First-principles data

At the HSE level, a complex of a zinc-for-gallium substitution and a boron-for-gallium substitution in wurtzite gallium(III) nitride [P6$_3$mc] (charge 0, spin 1/2, about C1 symmetry, nucleus: Ga with 4 N at 1.92 to 1.94 Å, 1.94 Å from the atom with the most spin) shows a C$_Q$(⁶⁹Ga) of 12.5 MHz, an asymmetry parameter of the electric-field-gradient (EFG) tensor of 0.19, a local spin population from Voronoi analysis of -0.003 electrons, a spin-up minus spin-down s occupation in the atom's PAW sphere of -0.005 electrons, a p contribution to the site's PAW-sphere spin magnetisation of -0.010 electrons and a d-orbital spin population in the atom's PAW sphere of 0.010 electrons.